{"compound": "Nb2O2(Se2O5)(SeO3)2", "space_group": "Pc", "method": "r2SCAN shifted to the HSE06 gap", "refractive index at long wavelengths": 2.04, "electronic permittivity": 4.17, "refractive index at 589 nm": 2.11, "birefringence at long wavelengths": 0.093, "birefringence at 589 nm": 0.107, "Abbe number": 23}